First-principles data

r2SCAN+rVV10 predicts that Ba2AlSb2 [Ibam] has a reflectance (450 nm) of 37 %, a reflectance (550 nm) of 32 %, a reflectance (633 nm) of 30 % and a reflectance (650 nm) of 31 %.
r2SCAN gives TaMnRu$_{2}$ [#225] a reflectance (450 nm) of 57 %, a reflectance (550 nm) of 55 %, a reflectance (633 nm) of 54 % and a reflectance (650 nm) of 54 %.
r2SCAN predicts that Ca$_{2}$Pt$_{5}$Si$_{3}$ [#72] has a reflectance (450 nm) of 45 %, a reflectance (550 nm) of 52 %, a reflectance (633 nm) of 58 % and a reflectance (650 nm) of 58 %.
r2SCAN predicts that TiCoIrIn [#216] has a reflectance (450 nm) of 57 %, a reflectance (550 nm) of 53 %, a reflectance (633 nm) of 47 % and a reflectance (650 nm) of 47 %.
r2SCAN predicts that HfMo$_{2}$ [#139] has a reflectance (450 nm) of 59 %, a reflectance (550 nm) of 59 %, a reflectance (633 nm) of 59 % and a reflectance (650 nm) of 58 %.
r2SCAN gives Sr2Pd2Ga3 [C2/m] a reflectance (450 nm) of 49 %, a reflectance (550 nm) of 51 %, a reflectance (633 nm) of 54 % and a reflectance (650 nm) of 55 %.
r2SCAN gives RhRuTe4 [P21/c] a reflectance (450 nm) of 48 %, a reflectance (550 nm) of 50 %, a reflectance (633 nm) of 47 % and a reflectance (650 nm) of 47 %.
r2SCAN predicts that Nd$_{2}$Zn$_{5}$Sn [#63] has a reflectance (450 nm) of 53 %, a reflectance (550 nm) of 49 %, a reflectance (633 nm) of 51 % and a reflectance (650 nm) of 53 %.